DFT results

At the PBEsol on rescaled r2SCAN geometries level, the bound B–vacancy pair, with the vacancy on the W site, in WC (space group P-6m2) (B–C coordination number 2, E<sub>f</sub>(V_W) included, reference states: rhombohedral α-B and elemental W) (remark: not checked against measurements) shows a dissolution energy neglecting zero-point vibrations of 5.63 eV.
At the optB86b-vdW on r2SCAN geometries level, the point defect Nb<sub>Ru</sub> in RuSi (space group Pm-3m) (remark: not checked against measurements; may not be converged with the cell's size) shows a defect formation energy of dissolved Nb, chemical potentials fixed by bulk Nb and bulk Ru of 1.26 eV.
According to DD-PBE0 on r2SCAN geometries, interstitial Ir in amorphous Y<sub>2</sub>Si<sub>2</sub>O<sub>7</sub> (net charge +2, Fermi energy at midgap, cell average over ground-state sites) (remark: not checked against measurements; a learned potential made the glass; the glass settled further in some cells) has an insertion energy relative to an isolated Ir atom of -3.21 eV.
At the RPBE on r2SCAN geometries level, the point defect Li<sub>Al</sub> in Ni<sub>2</sub>Al<sub>3</sub> (space group P-3m1) (most favorable crystallographically distinct site, rich conditions limited only by the pure elements or spontaneous vacancies, no other intermetallics or compounds included) (remark: not checked against measurements) shows a dissolution energy of Li from bulk Li (Ni-rich) of 0.27 eV and a dissolution energy of Li from bulk Li (Al-rich) of 1.26 eV.
According to RPBE on r2SCAN geometries, the point defect Pd<sub>C</sub> in ZrC (space group Fm-3m) (remark: not checked against measurements) has a heat of solution of palladium (references: bulk Pd, diamond-phase carbon) of 3.36 eV.
At the PBEsol on rescaled r2SCAN geometries level, interstitial I in NiAl (space group Pm-3m) (most stable site, I taken from I2 gas) (remark: not checked against measurements; the lowest interstitial has a host atom off its site, which may take a high barrier to reach; the small cell strains the interstitial, raising its energy) shows a dissolution energy neglecting zero-point vibrations of 8.84 eV and a solution energy including r2SCAN zero-point energy of 8.86 eV.
At the RPBE on r2SCAN geometries level, the point defect Cd<sub>i</sub> in NiSi (space group Pnma) (remark: not checked against measurements; it pushes an atom of Ni off its site) shows a heat of solution of Cd from bulk cadmium of 3.37 eV.
According to DD-PBE0 on r2SCAN geometries, interstitial Rh in amorphous Zn<sub>2</sub>SiO<sub>4</sub> (net charge +3, Fermi energy at midgap, cell average over ground-state sites) (remark: not checked against measurements; a learned potential made the glass) has an insertion energy relative to an isolated Rh atom of -3.42 eV.
At the r2SCAN+rVV10 on rescaled r2SCAN geometries level, the bound P–vacancy pair, with the vacancy on the Si site, in CoSi (space group P2<sub>1</sub>3) (P with 7 Co and 6 Si neighbors, including Si vacancy formation, chemical potentials from gaseous P2 for P and the pure element for Si) (remark: not checked against measurements) shows a dissolution energy neglecting zero-point vibrations of -0.62 eV and a solution energy including r2SCAN zero-point energy of -0.59 eV.
According to optB86b-vdW on r2SCAN geometries, the point defect Au<sub>C</sub> in MoC (space group P-6m2) (chemical-potential range limited by precipitation of the pure elements or by vacancies forming spontaneously, without other compounds as competing phases) (remark: not checked against measurements) has a dissolution energy of Au from bulk Au (Mo-rich) of 7.95 eV and a dissolution energy of Au from bulk Au (C-rich) of 8.40 eV.
According to r2SCAN meta-GGA, interstitial Mg in amorphous Ti<sub>47</sub>N<sub>33</sub>O<sub>20</sub> (seeded in the largest open-volume sites and relaxed, site-averaged) (remark: not checked against measurements; a learned potential made the glass; the glass settled further at some sites) has an insertion energy relative to bulk Mg of -0.08 eV.
According to r2SCAN meta-GGA, the point defect Os<sub>Al</sub> in IrAl (space group Pm-3m) (remark: not checked against measurements; the ideal crystal is unstable in this method) has a defect formation energy of dissolved Os, chemical potentials fixed by bulk Os and bulk Al of 5.05 eV.
According to r2SCAN+rVV10 on rescaled r2SCAN geometries, the bound Ar–vacancy pair, with the vacancy on the Ti site, in Ti<sub>2</sub>N (space group P4<sub>2</sub>/mnm) (Ar coordinated by 4 N and 5 Ti, vacancy formation energy included, Ar referenced to Ar gas and removed Ti to elemental Ti) (remark: not checked against measurements) has a dissolution energy neglecting zero-point vibrations of 8.13 eV and a solution energy including r2SCAN zero-point energy of 8.17 eV.
At the PBE0-D3(BJ) on r2SCAN+rVV10 geometries level, one N2 molecule in Al<sub>3</sub>O<sub>3</sub>N in non-crystalline form (most stable location in one simulation box, center-to-nearest-atom distance in undisturbed glass: 1.58 Å, shortest contact: N···Al 2.13 Å) (remark: not checked against measurements; a learned potential made the glass; bonds of the glass change; for the intact gas, which may also react with the glass) shows a gas insertion energy E<sub>ins</sub> (w.r.t. the free gas, negative for binding) of 1.62 eV.
According to optB86b-vdW on r2SCAN geometries, the point defect Ir<sub>i</sub> in Mo<sub>3</sub>Si (space group Pm-3n) (remark: not checked against measurements) has a heat of solution of Ir from bulk iridium of 5.51 eV.
According to r2SCAN+rVV10 on rescaled r2SCAN geometries, the bound Br–vacancy pair, with the vacancy on the Rh site, in RhSi (space group Pnma) (Br with 6 Si and 1 Rh neighbors, including Rh vacancy formation, chemical potentials from gaseous Br<sub>2</sub> for Br and the pure element for Rh) (remark: not checked against measurements) has a dissolution energy neglecting zero-point vibrations of 5.03 eV and a solution energy including r2SCAN zero-point energy of 5.05 eV.
At the optB86b-vdW on r2SCAN geometries level, the point defect La<sub>W</sub> in WN (space group Pm-3m) (chemical-potential range limited by precipitation of the pure elements or by vacancies forming spontaneously, without other compounds as competing phases) (remark: not checked against measurements) shows a dissolution energy of La from bulk La (W-rich) of 3.89 eV and a dissolution energy of La from bulk La (N-rich) of 2.81 eV.
At the PBEsol on r2SCAN geometries level, the point defect Cr<sub>Si</sub> in Ni<sub>2</sub>Si (space group Pnma) (chemical-potential range limited by precipitation of the pure elements or by vacancies forming spontaneously, without other compounds as competing phases) (remark: not checked against measurements) shows a dissolution energy of Cr from bulk Cr (Ni-rich) of 0.58 eV and a dissolution energy of Cr from bulk Cr (Si-rich) of 2.45 eV.
At the r2SCAN+rVV10 level, one Ar atom in amorphous LaAlO3 (at one cell's lowest site, centred 2.21 Å from the nearest atom of the undisturbed glass, closest contact Ar to O 2.76 Å) (remark: not checked against measurements; a learned potential made the glass; bonds of the glass change) shows a gas insertion energy E<sub>ins</sub> (w.r.t. the free gas, negative for binding) of 1.11 eV and a zero-point energy correction to the solution energy of 0.03 eV.
At the DD-PBE0 on r2SCAN geometries level, an extra Ca atom in amorphous La2O3 (charge +2, Fermi level at mid-gap, mean over cells' lowest sites) (remark: not checked against measurements; a learned potential made the glass; the glass settled further in some cells) shows an insertion energy relative to an isolated Ca atom of -5.61 eV.
According to rev-vdW-DF2 on r2SCAN+rVV10 geometries, one He atom in silicon-rich a-SiN:H ([H] = 13 at.%, cell composition Si<sub>52</sub>N<sub>56</sub>H<sub>16</sub>) (most stable location in one simulation box, center-to-nearest-atom distance in undisturbed glass: 2.74 Å, shortest contact: He···H 2.75 Å) (remark: not checked against measurements; the glass is a bond-switching model) has a gas insertion energy E<sub>ins</sub> (w.r.t. the free gas, negative for binding) of -0.05 eV.
At the r2SCAN+rVV10 on rescaled r2SCAN geometries level, Br trapped at a vacancy of Al in AuAl2 (space group Fm-3m) (Br next to 4 Au and 6 Al, including the vacancy's formation, Br taken from Br2 gas, removed Al referred to the pure element) (remark: not checked against measurements) shows a dissolution energy neglecting zero-point vibrations of 2.19 eV and a solution energy including r2SCAN zero-point energy of 2.20 eV.
At the RPBE on rescaled r2SCAN geometries level, the bound C–vacancy pair, with the vacancy on the Ni site, in NiSi<sub>2</sub> (space group Fm-3m) (C uptake from CH<sub>4</sub> with H<sub>2</sub> evolution, at a site bordered by 4 Si, counting the cost of creating the vacancy by moving one Ni to its elemental phase) (remark: not checked against measurements) shows a dissolution energy neglecting zero-point vibrations of 5.42 eV and a solution energy including r2SCAN zero-point energy of 4.88 eV.
At the PBEsol on r2SCAN geometries level, Ga on N's site in TaN (space group P-6m2) (remark: not checked against measurements; may not be converged with the cell's size) shows a dissolution energy of Ga with bulk Ga and N<sub>2</sub> as reference states of 8.43 eV.
According to HSE06 on r2SCAN geometries, interstitial Li in amorphous HfO<sub>2</sub> (net charge +1, Fermi energy at midgap, cell average over ground-state sites) (remark: not checked against measurements; a learned potential made the glass) has an insertion energy relative to an isolated Li atom of -3.95 eV.
At the r2SCAN meta-GGA level, the bound He–vacancy pair, with the vacancy on the Al site, in CoAl (space group Pm-3m) (He coordinated by 8 Co and 6 Al, vacancy formation energy included, He referenced to He gas and removed Al to elemental Al) (remark: not checked against measurements; run without spin, though r2SCAN would give the crystal moments) shows a dissolution energy neglecting zero-point vibrations of 5.29 eV and an E<sub>sol</sub> (with ZPE) of 5.38 eV.
According to PBEsol on r2SCAN geometries, interstitial Bi in amorphous W<sub>39</sub>Si<sub>23</sub>N<sub>38</sub> (seeded in the largest open-volume sites and relaxed, site-averaged) (remark: not checked against measurements; a learned potential made the glass; an estimate, as the glass settled further at some sites; the glass settled further at some sites) has an insertion energy relative to bulk Bi of 1.71 eV.
According to DD-PBE0 on r2SCAN geometries, Y interstitial in hydrogenated amorphous silicon (a-Si:H, 10 at.% H) (net charge +3, Fermi energy at midgap, cell average over ground-state sites) (remark: not checked against measurements; a learned potential made the glass; the glass settled further in some cells) has an insertion energy relative to an isolated Y atom of -4.21 eV.
According to optB86b-vdW on r2SCAN geometries, the point defect Y<sub>Ti</sub> in RuTi (space group Pm-3m) (remark: not checked against measurements) has a defect formation energy of dissolved Y, chemical potentials fixed by bulk Y and bulk Ti of 1.70 eV.
At the RPBE on r2SCAN geometries level, the point defect Sb<sub>Si</sub> in TiSi<sub>2</sub> (space group Cmcm) (energetically preferred site among the inequivalent ones) (remark: not checked against measurements) shows a defect formation energy of dissolved Sb, chemical potentials fixed by bulk Sb and bulk Si of 1.63 eV.
According to RPBE on r2SCAN geometries, the point defect Bi<sub>N</sub> in TiN (space group Fm-3m) (remark: not checked against measurements) has a dissolution energy of Bi with bulk Bi and N<sub>2</sub> as reference states of 11.91 eV.
At the RPBE on r2SCAN geometries level, the point defect Ca<sub>Ta</sub> in Ta<sub>2</sub>C (space group P-3m1) (chemical-potential range limited by precipitation of the pure elements or by vacancies forming spontaneously, without other compounds as competing phases) (remark: not checked against measurements) shows a dissolution energy of Ca from bulk Ca (Ta-rich) of 3.56 eV and a dissolution energy of Ca from bulk Ca (C-rich) of 2.57 eV.